Crystal	Symmetry	System	Method	Remark	Result
2H-tungsten disulphide	-	Cr<sub>i</sub> defect, at the chemical-potential limit giving the lowest formation energy, Δμ(Cr) = -0.61 eV (elemental reference)	r2SCAN+rVV10 with HSE06 band edges	a lower state may be missing; not checked against measurements	formation energy E<sub>f</sub> of the defect with charge +2 for a Fermi level at the top of the valence band 1.38 eV; formation energy E<sub>f</sub> of the defect with charge +1 for a Fermi level at the top of the valence band 1.44 eV; formation energy with the Fermi level at midgap 2.23 eV
ferroelectric LiNbO3	R3c	interstitial Si, in the growth that favours it most, with chemical potentials relative to the elements of -1.95 eV for Si	r2SCAN with HSE06 band edges	a lower state may be missing; not checked against measurements	formation energy E<sub>f</sub> of the defect with charge +2 for a Fermi level at the top of the valence band -4.81 eV
aluminum nitride (AlN)	-	Sb<sub>Al</sub> defect, dopant-favourable growth limit, (Δμ_Sb, Δμ_Al) = (0, -2.23) eV with respect to the elements	r2SCAN with HSE06 band edges	an unsure finite-size correction; not checked against measurements	formation energy E<sub>f</sub> of the defect with charge +2 for a Fermi level at the top of the valence band -1.28 eV; formation energy E<sub>f</sub> of the defect with charge -4 for a Fermi level at the top of the valence band 26.59 eV; formation energy with the Fermi level at midgap 4.32 eV
zinc(II) selenide (ZnSe)	-	Cl<sub>i</sub> defect, at the chemical-potential limit giving the lowest formation energy, Δμ(Cl) = -1.22 eV (elemental reference)	r2SCAN with HSE06 band edges	a lower state may be missing; not checked against measurements	formation energy E<sub>f</sub> of the defect with charge +1 for a Fermi level at the top of the valence band 1.77 eV; formation energy E<sub>f</sub> of the defect with charge -1 for a Fermi level at the top of the valence band 4.39 eV; formation energy with the Fermi level at midgap 2.98 eV
α-silicon nitride	-	H<sub>N</sub> defect, substitutional 2a site bonded to 3 Si, mean bond length at the site 1.73 Å, chemical-potential limit that minimises the formation energy, μ_H − μ_H(elemental) = -0.71 eV, μ_N − μ_N(elemental) = -2.23 eV	r2SCAN with HSE06 band edges	not checked against measurements	formation energy E<sub>f</sub> of the defect with charge +2 for a Fermi level at the top of the valence band 0.34 eV; formation energy E<sub>f</sub> of the defect with charge +1 for a Fermi level at the top of the valence band 2.07 eV; formation energy E<sub>f</sub> of the defect with charge 0 for a Fermi level at the top of the valence band 3.79 eV; formation energy E<sub>f</sub> of the defect with charge -1 for a Fermi level at the top of the valence band 8.05 eV; formation energy E<sub>f</sub> of the defect with charge -2 for a Fermi level at the top of the valence band 12.38 eV; formation energy with the Fermi level at midgap 3.79 eV
beta-gallium(III) oxide	-	Ir<sub>Ga</sub> defect, 4i site, CN = 6 (O), d<sub>avg</sub> = 2.00 Å, optimal growth limit for incorporation, with μ_Ir − μ_Ir(elemental) = 0 eV and μ_Ga − μ_Ga(elemental) = -3.08 eV	r2SCAN with HSE06 band edges	not checked against measurements	formation energy E<sub>f</sub> of the defect with charge +2 for a Fermi level at the top of the valence band -2.92 eV; formation energy E<sub>f</sub> of the defect with charge +1 for a Fermi level at the top of the valence band -1.66 eV; formation energy E<sub>f</sub> of the defect with charge 0 for a Fermi level at the top of the valence band 0.78 eV; formation energy with the Fermi level at midgap 0.44 eV
A-type lanthana	-	Si<sub>O</sub> defect, site 2d, CN = 4 La + 3 O, ⟨d⟩ = 2.60 Å, growth limit giving the lowest defect formation energy, μ − μ<sub>element</sub> = -0.56 eV for Si and -5.42 eV for O	r2SCAN with HSE06 band edges	not checked against measurements	formation energy E<sub>f</sub> of the defect with charge -2 for a Fermi level at the top of the valence band 12.25 eV
anatase titania	I4<sub>1</sub>/amd	Sn<sub>Ti</sub> defect, dopant-favourable growth limit, (Δμ_Sn, Δμ_Ti) = (0, -4.39) eV with respect to the elements	r2SCAN with HSE06 band edges	not checked against measurements	formation energy E<sub>f</sub> of the defect with charge +2 for a Fermi level at the top of the valence band -0.26 eV; formation energy E<sub>f</sub> of the defect with charge 0 for a Fermi level at the top of the valence band 0.57 eV; formation energy with the Fermi level at midgap 0.57 eV
cubic yttria	Ia-3	K<sub>Y</sub> defect, substitutional 8a site bonded to 6 O, mean bond length at the site 2.28 Å, chemical-potential limit that minimises the formation energy, μ_K − μ_K(elemental) = -1.83 eV, μ_Y − μ_Y(elemental) = -8.04 eV	r2SCAN with HSE06 band edges + a polaron self-interaction correction	not checked against measurements	formation energy E<sub>f</sub> of the defect with charge -1 for a Fermi level at the top of the valence band 4.88 eV
4H-SiC	P63mc	Li on C's site, on the 2a site with 4 Si neighbours at a mean 1.89 Å, in the growth that favours it most, with chemical potentials relative to the elements of -0.42 eV for Li and -0.59 eV for C	r2SCAN with HSE06 band edges	an unsure finite-size correction; not checked against measurements	formation energy E<sub>f</sub> of the defect with charge +3 for a Fermi level at the top of the valence band 1.33 eV
2H-tungsten diselenide	-	Ni<sub>i</sub> defect, at the chemical-potential limit giving the lowest formation energy, Δμ(Ni) = 0 eV (elemental reference)	r2SCAN+rVV10 with HSE06 band edges	a lower state may be missing; the defect may not keep this charge in a larger cell; not checked against measurements	formation energy E<sub>f</sub> of the defect with charge +2 for a Fermi level at the top of the valence band 1.44 eV
zinc-blende GaAs	F-43m	interstitial Pt, in the growth that favours it most, with chemical potentials relative to the elements of -0.94 eV for Pt	r2SCAN with HSE06 band edges	a lower state may be missing; the defect may not keep this charge in a larger cell; not checked against measurements	formation energy E<sub>f</sub> of the defect with charge +3 for a Fermi level at the top of the valence band 3.42 eV